Computed values

formula; symmetry; theory; result
Au5 Ge1 Mg4; P4/mmm; r²SCAN; formation energy -0.44 eV per atom
La7GeBi2N2; I4/mmm; r2SCAN+rVV10; "states at the Fermi level per eV per atom of its element (La 5d) 1.02; states at the Fermi level per eV per atom of its element (La 4f) 0.13; states at the Fermi level per eV per atom of its element (Ge 4s) 0.010; states at the Fermi level per eV per atom of its element (Ge 4p) 0.22; states at the Fermi level per eV per atom of its element (Bi 6s) 0.006; states at the Fermi level per eV per atom of its element (Bi 6p) 0.12"